{"compound": "CuTa2O6 (copper(II) tantalate)", "space_group": "P-1", "method": "r2SCAN meta-GGA", "remark": "not the ground state; doubtful", "direction-averaged hole mass mh (harmonic mean) [m_0]": 1.163}